Calculated properties

(100)-oriented BiBaS2F surface in No. 129, 6.3 Å film | r²SCAN | electron affinity: 4.0 eV
(001)-oriented NbAl2KO6 surface in No. 15, 8.5 Å film | GGA-PBEsol | electron affinity: 3.2 eV
(100)-oriented HfSi2C3 surface in No. 44, 4.8 Å film | r2SCAN+D3(BJ) | electron affinity: 4.2 eV
(100)-oriented CuYO3 surface in No. 62, 9.3 Å film | PBEsol+U | electron affinity: 5.5 eV
(100)-oriented CdMgS2 surface in No. 115, 10.2 Å film | r²SCAN | electron affinity: 3.7 eV
NaLiZnTe2 in P3m1, (11-20) surface, 8.8 Å film | r2SCAN+SOC | electron affinity: 2.9 eV
In2GaSb3 in Imm2, (010) surface, 6.8 Å film | DFT-LDA | electron affinity: 4.6 eV
(010)-oriented Hg2SnCs2Te4 surface in No. 12, 9.4 Å film | GGA-PBEsol | electron affinity: 3.3 eV
(11-20)-oriented TlYSSe surface in No. 186, 8.0 Å film | HISS | electron affinity: 2.2 eV
Rb2PdI6 in I4/m, (101) surface, 19.0 Å film | HSE | electron affinity: 5.1 eV
Pb3Sn3S2Se4 in P-3m1, (10-10) surface, 10.9 Å film | HSE | electron affinity: 4.0 eV
Be3N2, slab cut parallel to the (10-10) plane, about 7 Å thick, with Mg for the outermost Be | GGA-PBEsol | electron affinity: 2.3 eV
(100)-oriented ramsdellite TiO2 surface in No. 62, 18.8 Å film | r²SCAN | electron affinity: 5.2 eV [observed: TiO2 (phase not stated): electron affinity = 3.9 eV]
(010)-oriented TaGaO4 surface in No. 60, 11.6 Å film | GGA-PBEsol | electron affinity: 3.9 eV
BiIrO4, slab cut parallel to the (001) plane, about 7 Å thick (on the ordered crystal's own axes), with As for the outermost Bi | HSE | electron affinity: 6.1 eV
(110)-oriented NiZrGe half-Heusler surface, 4.1 Å film | r²SCAN | electron affinity: 3.6 eV
(111)-oriented UN2 surface in No. 225, 18.1 Å film | rSCAN | electron affinity: 4.8 eV
(11-20)-oriented Hg2K2AsSb surface in No. 156, 4.7 Å film | r2SCAN+D4 | electron affinity: 2.2 eV
Bi2Sb4S4Te5, germanium substituting for bismuth (Ge_Bi) (next to 2 S and 4 Te) in a sheet, 1 in 4 | HSE (remark: doubtful) | electron affinity: 5.1 eV
SiS2, (010) film, about 12 Å thick, with Se for the outermost S | HISS | electron affinity: 3.7 eV
Ca3HfZr2N6 in C2/m, (100) surface, 14.1 Å film | r²SCAN | electron affinity: 2.5 eV
(010)-oriented RbSiH3 surface in No. 11, 13.4 Å film | TASK | electron affinity: 0.5 eV
(101)-oriented Li4SSe surface in No. 123, 6.7 Å film | vdW-DF2 | electron affinity: 2.0 eV
MgSb2F8, two-dimensional structure | HSE | electron affinity: 1.1 eV
(100)-oriented AuKCl2 surface in No. 12, 12.2 Å film | HISS+SOC | electron affinity: 2.0 eV
(100)-oriented TiZnBaSe4 surface in No. 125, 4.1 Å film | r2SCAN+D3(BJ) | electron affinity: 3.5 eV
CdPb3SSe3 in No. 44, two-dimensional structure, 1 layer | rVV10 (remark: doubtful) | electron affinity: 3.8 eV
(010)-oriented double perovskite CoCa2TeO6 surface, 11.2 Å film | r2SCAN+rVV10 | electron affinity: 4.7 eV
ThOHCl in R-3m, sheet, 1 layer | DFT-LDA | electron affinity: 4.2 eV
ReWS4 in No. 2, two-dimensional structure, 1 layer | TM | electron affinity: 5.6 eV
RbTlS in P3m1, (11-20) surface, 6.4 Å film | r²SCAN | electron affinity: 2.1 eV
W2Mo3Se10, sheet | HSE | electron affinity: 3.6 eV